DFT results

* orthorhombic HfCr2GeSe6 (Fdd2, #43): r2SCAN enthalpy of formation -0.87 eV/atom
* tetragonal SrS2 (I4/mcm, #140): r2SCAN enthalpy of formation -1.62 eV/atom
* rhombohedral ordered Ga0.5Al1.5O3 (R3, #146), treated as non-magnetic: r2SCAN enthalpy of formation -2.99 eV/atom
* cubic ScFr3F6 (Fm-3m, #225): r2SCAN enthalpy of formation -3.48 eV/atom
* rhombohedral ordered KHf0.25Ti0.75Te2 (R-3m, #166): r2SCAN enthalpy of formation -1.07 eV/atom
* monoclinic NbHf2Co2N5 (P2_1/m, #11): r2SCAN enthalpy of formation -1.05 eV/atom
* trigonal Y2PtGeRu2O12 (P312, #149): r2SCAN+rVV10 enthalpy of formation -1.98 eV/atom
* tetragonal Mg5SiSb2 (I-4m2, #119): r2SCAN enthalpy of formation -0.38 eV/atom
* monoclinic RuCu2O3 (P2_1/m, #11): r2SCAN enthalpy of formation -0.78 eV/atom
* TiSi3 (Imma): r2SCAN enthalpy of formation -0.35 eV/atom
* triclinic VSnMgCuO6 (P-1, #2): r2SCAN+U enthalpy of formation -2.05 eV/atom
* NaRuO3 (R-3): r2SCAN enthalpy of formation -1.41 eV/atom